First-principles data

At the MACE-MPA-0 (machine-learned potential) level, TlTeS (space group P1, No. 1) (remark: without LO-TO splitting) shows a highest-frequency Γ mode without LO–TO splitting of 295 cm⁻¹.
At the r2SCAN meta-GGA level, Tl2MgGeS4 (space group I-42m) shows an average volume per atom of 24.6 Å³ per atom.
At the DFT (PBEsol) level, ScLuS2F2 (space group Imma, No. 74) shows a polycrystalline longitudinal elastic wave velocity vl of 5.712 km/s, an isotropic aggregate VS of 3.119 km/s and a Debye temperature ΘD from the average sound velocity of 427.7 K.
According to DFT (PBEsol), ordered Mo0.5W0.5O3 (space group P4/n, No. 85) (remark: without LO-TO splitting) has a highest-frequency Γ mode without LO–TO splitting of 1034 cm⁻¹.
According to vdW-DF-cx, Au2ScMgSi2 (space group P-6m2, No. 187) has a wavenumber of the lowest-lying optical phonon at the Brillouin zone centre (negative if imaginary) of 76.41 cm⁻¹.
According to HSE06 hybrid DFT, CuCa2O2Cl (space group R-3m, No. 166) has a calculated min. direct gap of 4.327 eV.
According to DFT (PBEsol), Pb2HfGeO8 (space group Immm, No. 71) (remark: without LO-TO splitting) has a highest-frequency Γ mode without LO–TO splitting of 739 cm⁻¹.
At the PET-OMAD-S (machine-learned potential) level, ordered MgS0.5Se0.5 (space group P-4m2, No. 115) shows a ΔHf of -0.96 eV per atom.
At the HSE06 hybrid DFT level, Ti2Ru (space group P-3m1) shows a total magnetic moment per atom of 0.49 μB/atom.
In the lab, BaSiF6 (R-3m) shows a formation enthalpy of -2894 kJ/mol, or -3.749 eV/atom (298 K). At the PET-MAD-S 1.6+D3(BJ) (machine-learned potential) level, BaSiF6 (space group Fm-3m) shows a ΔHf of -3.78 eV per atom.
According to r2SCAN meta-GGA, Ag3LiY2Ba2 (space group I4mm, No. 107) has a ΔHf of -0.17 eV per atom.
According to r2SCAN+D3(BJ), ordered Ta0.5Nb1.5Se (space group P4mm, No. 99) (biaxially strained by -1.5% in the (001) plane) has a wavenumber of the lowest-lying optical phonon at the Brillouin zone centre (negative if imaginary) of 48.09 cm⁻¹.
According to PET-MAD-S 1.6 (machine-learned potential), Ba2RbO6At (space group R-3, No. 148) (remark: without LO-TO splitting) has a highest-frequency Γ mode without LO–TO splitting of 633 cm⁻¹.
According to optB88-vdW, PbFe5 (space group P-3m1, No. 164) has an electronic density of states near the Fermi level (within about 0.2 eV) of 0.684 states/eV per atom, a spin polarization ratio near the Fermi energy of -23.51 % and a maximum site-projected spin moment of 2.482 Bohr magnetons.
According to BEEF-vdW, TiSe (titanium monoselenide) (space group P-6m2, No. 187) has an electronic density of states near the Fermi level (within about 0.2 eV) of 0.242 states/eV per atom and an average electron speed at the Fermi level of 2.239 10⁵ m/s.
At the DFT (PBEsol) level, GaHg2Ag (space group R3m, No. 160) shows an average volume per atom of 19.7 Å³ per atom.